When an O atom (in HO2; bonded to O, and to Zn of the surface; accepting an H bond from O) of reacted H2O2 (split into HO2 (on Zn) and H (on O)) on bare amorphous InGaZnO4 (coverage 0.86 per nm²) is calculated with PBEsol ΔSCF on r²SCAN+rVV10 geometries (remark: not checked against measurements; one small patch, and a learned potential made the glass; other products may be lower; less sure, as electrons probably drifted into a level that the hole pulls down), the BE(O 1s) − BE(O 1s of O bonded to H and O in gaseous H2O2) is -2.79 eV.